First-principles data

| Compound | Symmetry | Method | Remark | Result | measured |
|---|---|---|---|---|---|
| YHf2N3 | I4/mmm | r2SCAN | - | atomic volume 12.4 Å³/atom | - |
| CuInSe₂ (copper indium selenide) | C2/m | r2SCAN | doubtful: it includes the strain energy of another functional's geometry | formation energy per atom -0.37 eV/atom | CuInSe2 (I-42d): formation enthalpy = -200 kJ/mol, or -0.52 eV/atom |